{"compound": "Si", "space_group": "Fd-3m", "system": "ordered alloy with Ga on 1 of 16 Si sites, neutral Si15Ga cell of symmetry F-43m, in shear on (111) along [11-2], other stresses relaxed", "method": "r²SCAN", "true shear stress (at 21% shear strain) [GPa]": 7.50, "true shear stress (at 24.5% shear strain) [GPa]": 7.92, "true shear stress (at 28% shear strain) [GPa]": 8.23, "true shear stress (at 31.5% shear strain) [GPa]": 8.47, "true shear stress (at 35% shear strain) [GPa]": 8.44, "true shear stress (at 38.5% shear strain) [GPa]": 8.37}
{"compound": "hexagonal aluminium nitride", "space_group": "P6_3mc", "system": "wurtzite phase, under pure shear stress on the (11-22) plane in the [-1-123] direction", "method": "RPBE", "true shear stress (at 1.4% shear strain) [GPa]": 1.78, "true shear stress (at 3.5% shear strain) [GPa]": 4.42, "true shear stress (at 7% shear strain) [GPa]": 8.64, "true shear stress (at 10.5% shear strain) [GPa]": 12.4, "true shear stress (at 14% shear strain) [GPa]": 15.5, "true shear stress (at 17.5% shear strain) [GPa]": 17.9}